Simulation summary

When the wet-etch step in which aqueous HF cleaves the Si-H bond on silicon (modeled as the cluster Si(SiH₃)₃-H) (direct mechanism with no adduct intermediate, 3 additional explicit waters, etchant concentration 1 mol/L) is calculated with ωB97M-V/C-PCM//B3LYP-D4 (remark: this method missed its lab check), the Gibbs energy of the reactant complex relative to the separated reactants (25 °C) is 36.6 kJ/mol, the Gibbs energy of the transition state relative to the separated reactants (Si-F forms, Si-H breaks and 4 H transfers, 25 °C) is 117.1 kJ/mol and the Gibbs energy of the product complex relative to the separated reactants (25 °C) is -18.0 kJ/mol.
We ran PBE0-D3(BJ)/SMD//B3LYP-D4 on the silicon nitride wet-etch step in which aqueous HF with H₃PO₄ breaks the Si-N bond of the model cluster Si(NH₂)₂F-NHSiH₃ (associative reaction path, 1 M etchant as a preformed complex, 3 added explicit waters) (remark: this method missed its lab check) and found that its Gibbs energy of the reactant complex relative to the separated reactants (25 °C) is -8.2 kJ/mol, its Gibbs energy of the first transition state relative to the separated reactants (Si-F forms, 25 °C) is 8.4 kJ/mol, its Gibbs energy of the first intermediate relative to the separated reactants (adduct, 25 °C) is -60.5 kJ/mol, its Gibbs energy of the second intermediate relative to the separated reactants (adduct, 25 °C) is -73.6 kJ/mol, its Gibbs energy of the third transition state relative to the separated reactants (Si-O forms, 25 °C) is -40.7 kJ/mol and its Gibbs energy of the third intermediate relative to the separated reactants (adduct, 25 °C) is -80.6 kJ/mol.